Calculated properties

We ran r2SCAN meta-GGA on PdCo3B2 (space group #42) and found that its mass density is 8.839 g/cm3, its mean NN distance is 2.160 Å, its a-axis length is 4.386 Å, its lattice parameter b is 7.223 Å, its lattice parameter c is 7.231 Å and its average nearest-neighbor distance at the 15-coordinate Pd site is 2.547 Å.
We ran DFT (PBEsol) on Nb4CoPtAl6 (space group P-3m1) (-0.8% biaxial strain in the (0001) plane) and found that its DOS near EF (about ±0.4 eV) is 0.570 states/eV per atom, its E_strain is 2.110 meV/atom and its mean in-plane stress σ∥ (positive = tensile) is -2.584 GPa.
When XeC2O4F2 (space group #12) (at 6 GPa) is calculated with PET-MAD-S 1.6+D3(BJ) (machine-learned potential), the volume per atom is 13.0 Å³/atom.
When Ru7Rh2Ni (space group P3m1) (-4.5% biaxial strain in the (0001) plane) is calculated with optB86b-vdW, the DOS near EF (about ±0.2 eV) is 0.993 states/eV per atom.
When TlOBr (space group Pmmn) is calculated with r2SCAN+D3(BJ), the volume per atom is 23.1 Å³/atom.
We ran HSE06 hybrid DFT on PtCoPb2O6 (space group #148) (remark: doubtful: it includes the strain energy of another functional's geometry) and found that its heat of formation is -0.81 eV per atom.
When BaHfN2O8 (space group #147) is calculated with HSE06+BSE, the ground-state direct-exciton binding energy is 1.249 eV, the photon energy of the first optically allowed exciton resonance is 5.012 eV and the refractive index n at 589 nm with electron-hole interaction is 1.904.
We ran DFT (PBEsol) on Ruddlesden-Popper Ba2SnO4 (space group I4/mmm) (at 3 GPa) and found that its computed VBM–CBM gap is 2.94 eV.
We ran MS-B86bl on Hf3ZrN2Te2 (space group P3m1) and found that its volume per atom is 17.0 Å³/atom.
When Zr2SiC (space group #194) is calculated with DFT-LDA, the computed VBM–CBM gap is 0.00 eV.
We ran Stillinger-Weber (force field) on greenockite (CdS) (-1% biaxial strain in the (10-10) plane) and found that its E_strain is 2.106 meV/atom and its mean in-plane stress σ∥ (positive = tensile) is -1.370 GPa.
We ran DFT (PBEsol) on V2MoIr9 (space group P4/mmm) and found that its frequency of the lowest Γ-point optical mode (negative values denote imaginary frequencies) is 91.14 cm-1.